Simulation summary

| compound | symmetry | case | functional | remark | ¹⁷O A-tensor eigenvalue of smallest magnitude [MHz] | intermediate-magnitude principal value of the ¹⁷O hyperfine tensor [MHz] | largest-magnitude principal value of the ¹⁷O hyperfine tensor [MHz] | A$_{iso}$^core(¹⁷O) [MHz] |
|---|---|---|---|---|---|---|---|---|
| α-quartz SiO2 | P3221 | Ge on Si's site next to Ge on Si's site, charge -1, spin 1/2, about C1 symmetry, nucleus: O with 1 Si at 1.59 Å and 1 Ge at 1.85 Å, 1.85 Å from the atom with the most spin | DFT-HSE06 | this charge is never the stable one | -106 | -106 | -181 | 19.1 |